Pmmm KAuO2(011) on F-43m ZnTe(110), fit 2 by r²SCAN+rVV10 with HSE06 band edges → ΔEv (KAuO2 relative to ZnTe) -1.42 eV, ΔEc (KAuO2 relative to ZnTe) -0.554 eV
P-3m1 SrMg2Bi2(10-11) on P63mc BeO(11-20) by r²SCAN+rVV10 with HSE06 band edges → ΔEv (SrMg2Bi2 relative to BeO) 5.89 eV, ΔEc (SrMg2Bi2 relative to BeO) -3.14 eV